Calculated properties

crystal & space group & system & theory & remark & result & observed \\
\hline
Pt8Cd & I4/mmm & - & DFT (r2SCAN) & - & theoretical density 19.70 g/cm3; mean nearest-neighbour distance 2.798 Å; cell length a 8.437 Å; lattice constant c 3.963 Å; mean bond length between the Cd site and its 12 nearest neighbours 2.816 Å & - \\
FeCoMn4 & P21/m & - & DFT (r2SCAN) & doubtful & theoretical density 7.030 g/cm3; mean nearest-neighbour distance 2.556 Å; cell length a 4.565 Å; b 5.524 Å; lattice constant c 6.273 Å; ∠(a, c) of the conventional cell 92.66 deg & - \\
SiZr$_{2}$N & Immm, orthorhombic & - & DFT (r2SCAN) & - & theoretical density 5.938 g/cm3; mean nearest-neighbour distance 2.071 Å; cell length a 3.342 Å; b 3.706 Å; lattice constant c 10.14 Å; mean bond length between the Si site and its 2 nearest neighbours 1.853 Å & - \\
Ba$_{2}$SrIrSe$_{6}$ (barium strontium iridium selenide) & Fm$\bar{3}$m, cubic & - & DFT (r2SCAN) & - & theoretical density 5.697 g/cm3; mean nearest-neighbour distance 2.755 Å; cell length a 10.62 Å; average Se-site bond length (first coordination sphere) 2.452 Å & - \\
TlAsP$_{2}$S$_{6}$ & P2$_{1}$, monoclinic & - & hybrid DFT (HSE06) & - & theoretical density 3.255 g/cm3; mean nearest-neighbour distance 2.153 Å; cell length a 6.723 Å; b 8.093 Å; lattice constant c 10.06 Å; ∠(a, c) of the conventional cell 95.94 deg & - \\
BaMgSn$_{2}$O$_{6}$ (barium magnesium tin oxide) & R3, rhombohedral & - & hybrid DFT (HSE06) & - & theoretical density 6.228 g/cm3; mean nearest-neighbour distance 2.118 Å; cell length a 5.528 Å; lattice constant c 14.96 Å; mean bond length between the Ba site and its 6 nearest neighbours 2.683 Å & - \\
Ta-Co-Al compound TaCo$_{2}$Al & Fm$\bar{3}$m, cubic & ε$_{biax}$ = +0.5% in the (001) plane & DFT (PBEsol) & - & theoretical density 10.49 g/cm3; mean nearest-neighbour distance 2.559 Å; shortest Co nearest-neighbour distance 2.559 Å; first-shell Co bond distance (max.) 2.559 Å; strain perpendicular to the (001) plane -0.501 % & - \\
NiPt$_{2}$PdSi$_{4}$ (nickel platinum palladium silicide) & Pm, monoclinic & - & DFT (PBEsol) & - & theoretical density 9.863 g/cm3; mean nearest-neighbour distance 2.371 Å; cell length a 5.441 Å; b 3.513 Å; lattice constant c 5.882 Å; ∠(a, c) of the conventional cell 90.24 deg & - \\
Na2SeCl2Br4 & I4/m & - & hybrid DFT (HSE06) & - & theoretical density 3.272 g/cm3; mean nearest-neighbour distance 2.617 Å; cell length a 7.363 Å; lattice constant c 9.651 Å; mean bond length between the Na site and its 12 nearest neighbours 3.616 Å & - \\
Ag2AuAl & P4/mmm & - & DFT (r2SCAN) & - & theoretical density 10.88 g/cm3; mean nearest-neighbour distance 2.806 Å; cell length a 2.906 Å; lattice constant c 7.947 Å; mean bond length between the Ag site and its 13 nearest neighbours 2.941 Å & - \\
AgCuHgPbS$_{4}$ & I$\bar{4}$, tetragonal & - & DFT (r2SCAN) & - & theoretical density 6.178 g/cm3; mean nearest-neighbour distance 2.387 Å; cell length a 5.814 Å; lattice constant c 11.25 Å; mean bond length between the Pb site and its 4 nearest neighbours 2.584 Å & - \\
Zn$_{2}$GaBiO$_{6}$ (zinc gallium bismuth oxide) & R3, rhombohedral & - & DFT (PBEsol) & - & theoretical density 7.556 g/cm3; mean nearest-neighbour distance 1.993 Å; cell length a 5.258 Å; lattice constant c 13.92 Å; mean bond length between the Zn site and its 6 nearest neighbours 2.137 Å & - \\
P$_{3}$S$_{3}$O$_{2}$ & I4/mmm, tetragonal & - & r2SCAN+D3(BJ) & - & theoretical density 3.236 g/cm3; mean nearest-neighbour distance 2.089 Å; cell length a 3.426 Å; lattice constant c 38.66 Å; average P-site bond length (first coordination sphere) 2.159 Å & - \\
Fe-Ni-Pd compound FeNi$_{9}$Pd$_{2}$ & P4/mmm, tetragonal & - & DFT (r2SCAN) & - & theoretical density 9.617 g/cm3; mean nearest-neighbour distance 2.499 Å; cell length a 3.580 Å; lattice constant c 10.74 Å; mean bond length between the Pd site and its 12 nearest neighbours 2.554 Å & - \\
Zr3RuSi3 & C2/m & - & DFT (r2SCAN) & - & theoretical density 6.332 g/cm3; mean nearest-neighbour distance 2.545 Å; cell length a 10.05 Å; b 3.949 Å; lattice constant c 12.94 Å; ∠(a, c) of the conventional cell 110.4 deg & - \\
Ca$_{2}$IrInO$_{6}$ (calcium iridium indium oxide) & C2/m, monoclinic & - & DFT (PBEsol) & - & theoretical density 6.492 g/cm3; mean nearest-neighbour distance 2.052 Å; cell length a 9.525 Å; b 5.583 Å; lattice constant c 5.612 Å; ∠(a, c) of the conventional cell 124.1 deg & - \\
Zr$_{3}$As$_{4}$ (zirconium arsenide) & I$\bar{4}$3d, cubic & [001] axis strained uniaxially by -1.6% & DFT (r2SCAN) & - & theoretical density 7.042 g/cm3; mean nearest-neighbour distance 2.761 Å; shortest As nearest-neighbour distance 2.755 Å; first-shell As bond distance (max.) 3.097 Å; mean transverse normal strain 0.436 % & - \\
OsC$_{4}$O$_{4}$ & Ibam, orthorhombic & - & r2SCAN+rVV10 & - & theoretical density 3.728 g/cm3; mean nearest-neighbour distance 1.240 Å; cell length a 6.713 Å; b 13.88 Å; lattice constant c 5.779 Å; mean bond length between the Os site and its 4 nearest neighbours 1.944 Å & - \\
PuGe$_{3}$ (plutonium germanide) & Pm$\bar{3}$m, cubic & - & DFT (PBEsol) & not the ground state & theoretical density 10.49 g/cm3; mean nearest-neighbour distance 2.957 Å; cell length a 4.181 Å; mean bond length between the Ge site and its 12 nearest neighbours 2.957 Å & density 10.07 g/cm³ (AuCu3 type, X-ray), a = 4.223 Å (cubic) \\
Cd$_{3}$S$_{2}$Se & R3m, rhombohedral & - & DFT (r2SCAN) & - & theoretical density 5.014 g/cm3; mean nearest-neighbour distance 2.563 Å; cell length a 4.219 Å; lattice constant c 30.96 Å; mean bond length between the Cd site and its 4 nearest neighbours 2.583 Å & - \\
In$_{4}$SeS$_{4}$ & C2/m, monoclinic & - & DFT (r2SCAN) & - & theoretical density 5.231 g/cm3; mean nearest-neighbour distance 2.661 Å; cell length a 13.11 Å; b 3.859 Å; lattice constant c 9.584 Å; ∠(a, c) of the conventional cell 119.2 deg & - \\
K$_{2}$CdGeSe$_{3}$S & Cmc2$_{1}$, orthorhombic & - & hybrid DFT (HSE06) & - & theoretical density 4.001 g/cm3; mean nearest-neighbour distance 2.602 Å; cell length a 11.33 Å; b 11.44 Å; lattice constant c 6.812 Å & - \\
SnPAs2 & R3m & - & rVV10 & - & theoretical density 5.084 g/cm3; mean nearest-neighbour distance 2.616 Å; cell length a 3.691 Å; lattice constant c 24.88 Å; mean bond length between the P site and its 3 nearest neighbours 2.481 Å & - \\
GdY3Ti4O12 & Pm & - & DFT (PBEsol) & not the ground state & theoretical density 5.929 g/cm3; mean nearest-neighbour distance 2.056 Å; cell length a 5.283 Å; b 7.595 Å; lattice constant c 5.636 Å; ∠(a, c) of the conventional cell 90.02 deg & - \\
SrCu$_{2}$SiS$_{4}$ & I$\bar{4}$, tetragonal & - & DFT (r2SCAN) & - & theoretical density 3.628 g/cm3; mean nearest-neighbour distance 2.287 Å & SrCu2SiS4 (trigonal): density 3.825 g/cm³ (from X-ray cell) \\
BaPdS$_{3}$ (barium palladium sulfide) & P6$_{3}$/mmc, hexagonal & - & DFT (r2SCAN) & - & theoretical density 4.847 g/cm3; mean nearest-neighbour distance 2.588 Å; cell length a 6.681 Å; lattice constant c 6.025 Å; mean bond length between the S site and its 2 nearest neighbours 2.400 Å & - \\
Ba-Li-Ga compound BaLi$_{2}$Ga & R$\bar{3}$m, rhombohedral & - & DFT (r2SCAN) & - & theoretical density 3.393 g/cm3; mean nearest-neighbour distance 2.872 Å; cell length a 4.679 Å; lattice constant c 17.11 Å; mean bond length between the Li site and its 6 nearest neighbours 2.785 Å & - \\
Nb-Ru-Mo compound Nb$_{2}$RuMo & P4/mmm, tetragonal & - & DFT (r2SCAN) & - & theoretical density 9.788 g/cm3; mean nearest-neighbour distance 2.758 Å; cell length a 3.192 Å; lattice constant c 6.376 Å; mean bond length between the Ru site and its 8 nearest neighbours 2.773 Å & - \\
Co-Cu-Sn compound Co$_{3}$CuSn$_{4}$ & P3m1, trigonal & - & r2SCAN+rVV10 & - & theoretical density 7.652 g/cm3; cell length a 3.919 Å; lattice constant c 11.67 Å; average Sn-site bond length (first coordination sphere) 3.011 Å & - \\
Ti-Ag compound Ti$_{2}$Ag$_{3}$ & P4/nmm, tetragonal & - & DFT (r2SCAN) & - & theoretical density 8.225 g/cm3; mean nearest-neighbour distance 2.798 Å; cell length a 3.338 Å; lattice constant c 15.19 Å; minimum nearest-neighbour distance for Ag 2.790 Å & - \\
BeZnTe$_{2}$ (beryllium zinc telluride) & Pm, monoclinic & Pm chemical order, 50% hetero-pairs & DFT (PBEsol) & - & theoretical density 5.520 g/cm3; mean nearest-neighbour distance 2.486 Å; cell length a 6.771 Å; b 8.234 Å; lattice constant c 7.115 Å; ∠(a, c) of the conventional cell 90.00 deg & - \\
La-Pt-Cu-In compound LaPtCuIn$_{2}$ & P4/nmm, tetragonal & - & DFT (PBEsol) & - & theoretical density 9.607 g/cm3; mean nearest-neighbour distance 2.769 Å; cell length a 4.438 Å; lattice constant c 11.01 Å; mean bond length between the Cu site and its 4 nearest neighbours 2.568 Å & - \\